Computed values

We ran r2SCAN meta-GGA on Rh₃Ti₂Zr (P4/mmm) and found that its average volume of zirconium atoms by Bader partitioning is 14.8 Å³, its average volume of titanium atoms by Bader partitioning is 9.2 Å³ and its average volume of rhodium atoms by Bader partitioning is 20.3 Å³.